amorphous Ga2O3, Ga atom (neighbours O at 1.85, 1.95, 1.97 and 2.01 Å; nearest metal Ga at 2.88 Å; 1.67 Å from the defect) with the most spin in its sphere at an O vacancy (charge +1; the missing O was bonded to 3 Ga; nearest metals Ga at 1.7 Å, Ga at 1.9 Å, Ga at 2.5 Å, Ga at 3.0 Å and Ga at 3.5 Å) by LAK on r²SCAN geometries (remark: not checked against measurements; a learned potential made the glass; the isotropic part lacks core polarization; this form is never the stable one in HSE06) -> isotropic ⁶⁹Ga hyperfine coupling 1373 MHz, principal ⁶⁹Ga hyperfine value (smallest in size) 1314 MHz, principal ⁶⁹Ga hyperfine value (middle in size) 1317 MHz, principal ⁶⁹Ga hyperfine value (largest in size) 1488 MHz
non-crystalline Ga-Zn oxide of metal composition Ga:Zn = 5:1, Ga atom (neighbours O at 1.79, 1.86 and 1.90 Å; H at 1.59 Å; nearest metal Ga at 3.05 Å; 1.59 Å from the defect) at an O vacancy holding one H (charge 0; as H on metal; the missing O was bonded to 3 Ga; nearest metals Ga at 1.8 Å, Ga at 2.0 Å, Ga at 2.1 Å, Ga at 3.2 Å and Ga at 3.4 Å) by HSE06 on r²SCAN geometries (remark: not checked against measurements; a learned potential made the glass; it may ionize in a larger cell; this method's Ga and In couplings were 30 to 70% too small in two measured radicals; the isotropic part lacks core polarization; this form is never the stable one in HSE06) -> isotropic ⁶⁹Ga hyperfine coupling 119 MHz, principal ⁶⁹Ga hyperfine value (smallest in size) 109 MHz, principal ⁶⁹Ga hyperfine value (middle in size) 111 MHz, principal ⁶⁹Ga hyperfine value (largest in size) 136 MHz
amorphous InGaZnO₄ with a low mass density of 5.53 g cm⁻³, Ga atom (neighbours O at 1.78, 1.86 and 1.89 Å; nearest metal In at 2.89 Å; 1.71 Å from the defect) with the most spin in its sphere at an O vacancy (charge +1; the missing O was bonded to 1 In and 2 Ga; nearest metals Ga at 1.7 Å, In at 1.8 Å, Ga at 2.5 Å, Zn at 3.4 Å and In at 3.4 Å) by HSE06 on r²SCAN geometries (remark: not checked against measurements; a learned potential made the glass; this method's Ga and In couplings were 30 to 70% too small in two measured radicals; the isotropic part lacks core polarization; this form is never the stable one in HSE06) -> isotropic ⁶⁹Ga hyperfine coupling 1179 MHz, principal ⁶⁹Ga hyperfine value (smallest in size) 1116 MHz, principal ⁶⁹Ga hyperfine value (middle in size) 1119 MHz, principal ⁶⁹Ga hyperfine value (largest in size) 1301 MHz
non-crystalline In-Ga oxide of metal composition In:Ga = 1:5, Ga atom (neighbours O at 1.85, 1.86, 1.90 and 1.92 Å; H at 2.06 Å; nearest metal Ga at 3.00 Å; 2.06 Å from the defect) at an O vacancy holding two H (charge +1; as two H on metals; the missing O was bonded to 1 In and 3 Ga; nearest metals Ga at 2.1 Å, Ga at 2.3 Å, In at 2.3 Å, Ga at 2.9 Å and In at 3.6 Å) by LAK on r²SCAN geometries (remark: a learned potential made the glass; the structure isn't a minimum in HSE06; the isotropic part lacks core polarization; this form is never the stable one in HSE06) -> isotropic ⁶⁹Ga hyperfine coupling -133 MHz, principal ⁶⁹Ga hyperfine value (smallest in size) -114 MHz, principal ⁶⁹Ga hyperfine value (middle in size) -141 MHz, principal ⁶⁹Ga hyperfine value (largest in size) -145 MHz
amorphous Ga-Zn oxide (Ga:Zn = 1:1), Ga atom (neighbours O at 1.82, 1.83 and 1.85 Å; nearest metal Zn at 3.14 Å; 1.9 Å from the defect) at an O vacancy (charge +1; the missing O was bonded to 2 Ga and 1 Zn; nearest metals Ga at 1.8 Å, Ga at 1.9 Å, Zn at 2.6 Å, Ga at 3.5 Å and Ga at 3.8 Å) by HSE06 on r²SCAN geometries (remark: not checked against measurements; a learned potential made the glass; this method's Ga and In couplings were 30 to 70% too small in two measured radicals; the isotropic part lacks core polarization; this form is never the stable one in HSE06) -> isotropic ⁶⁹Ga hyperfine coupling 661 MHz, principal ⁶⁹Ga hyperfine value (smallest in size) 616 MHz, principal ⁶⁹Ga hyperfine value (middle in size) 619 MHz, principal ⁶⁹Ga hyperfine value (largest in size) 749 MHz
amorphous InGaZnO_x (In/Ga/Zn molar ratio 1/4/1), Ga atom (neighbours O at 1.86, 1.87, 2.00 and 2.09 Å; nearest metal Ga at 3.01 Å; 1.81 Å from the defect) with the most spin in its sphere at an O vacancy (charge +1; the missing O was bonded to 3 Ga; nearest metals Ga at 1.8 Å, Ga at 2.0 Å, Ga at 2.2 Å, Ga at 3.1 Å and Zn at 3.1 Å) by DFT-r2SCAN (remark: not checked against measurements; a learned potential made the glass; it may ionize in a larger cell; this method's Ga and In couplings were 30 to 70% too small in two measured radicals; the isotropic part lacks core polarization; this form is never the stable one in HSE06) -> isotropic ⁶⁹Ga hyperfine coupling 2323 MHz, principal ⁶⁹Ga hyperfine value (smallest in size) 2273 MHz, principal ⁶⁹Ga hyperfine value (middle in size) 2276 MHz, principal ⁶⁹Ga hyperfine value (largest in size) 2419 MHz